First-principles data

- CsCaBr3 in Cmcm, (100) surface, 6.4 Å film: r2SCAN surface energy σ 0.32 J/m^2
- (100) Pd7InSb2As2 surface in C2/m, monoclinic, 8.1 Å thick film: PET-OMAD-S (machine-learned potential) surface energy σ 0.94 J/m^2
- YAuCuSi2 in I-4m2, (100) surface, 8.1 Å film: PET-OMAD-S (machine-learned potential) surface energy σ 1.44 J/m^2
- (010) CdZn4Se2Te3 surface in Cm, monoclinic, 6.3 Å thick film: r2SCAN surface energy σ 0.36 J/m^2